Calculated properties

1. ordered Hg0.5Zn0.5S (P4/mmm): PET-OMAD-S (machine-learned potential) (remark: without LO-TO splitting) top optical phonon 300 cm-1
2. PdAs2 (Pa-3): PET-OMat-S (machine-learned potential) (remark: without LO-TO splitting) top optical phonon 252 cm-1
3. WMo2CrN4 (tungsten molybdenum chromium nitride) (P3m1): PET-OMat-S (machine-learned potential) (remark: without LO-TO splitting) top optical phonon 578 cm-1
4. tetragonal perovskite SrHfO3: DFT (PBEsol) (remark: without LO-TO splitting) top optical phonon 828 cm-1
5. ordered Hg0.25Zn0.75S (Pm), biaxially strained by +3% in the (010) plane: DFT (r2SCAN) (remark: without LO-TO splitting) top optical phonon 322 cm-1
6. LiSbTe2 (R-3m): PBE+D3 (remark: without LO-TO splitting) top optical phonon 218 cm-1
7. intermetallic AgPdAl2 (Fm-3m), in the unit cell of LiPdAl2: revPBE (remark: without LO-TO splitting) top optical phonon 282 cm-1
8. L12 NbRu3, biaxially strained by -1.6% in the (001) plane: CHGNet 0.3.0 (machine-learned potential) (remark: without LO-TO splitting) top optical phonon 129 cm-1
9. B2 TiRu (Pm-3m), biaxially strained by -1.6% in the (110) plane: DFT (r2SCAN) (remark: without LO-TO splitting) top optical phonon 246 cm-1
10. MoSiC2 (R3m): PET-MAD-S 1.6 (machine-learned potential) (remark: without LO-TO splitting) top optical phonon 766 cm-1
11. GaY2BBi4 (P3m1): PET-OMat-S (machine-learned potential) (remark: without LO-TO splitting) top optical phonon 427 cm-1
12. half-Heusler YPdBi: BLYP (remark: without LO-TO splitting) top optical phonon 138 cm-1